* near-interface Ge dangling-bond defect in GeO2/Ge(001) (three Ge neighbors) after substitution of P for the undercoordinated atom, distance from interface 2 into the Ge: 1.4 Å: HISS (remark: one site in one model; not checked against measurements) passivation reaction energy (negative if exothermic) exchanging atoms with black P and Ge (Fermi level at mid-gap of Ge) -0.43 eV
* Ge dangling bond (backed by two Si and one Ge) with P in place of the Ge near the interface of SiO2 on relaxed Si0.25Ge0.75(001), depth in Si0.25Ge0.75 = 1.4 Å, relative to interface 1: DFT-HSE06 (remark: one site in one model; not checked against measurements) passivation reaction energy (negative if exothermic) exchanging atoms with black P and Ge (Fermi level at mid-gap of Si0.25Ge0.75) -1.06 eV